DFT results

180° DW on (010) in o-HfO2 (Pca21), -1% biaxial strain ⊥ polar axis, tetragonal motif kept, polar layers shifted half a cell; HSE06 on r2SCAN+rVV10 geometries (remark: not checked against measurements); domain wall energy 375.6 mJ/m²; energy barrier for collective wall migration by one step (O remains in its cation tetrahedron) 89.9 mJ/m²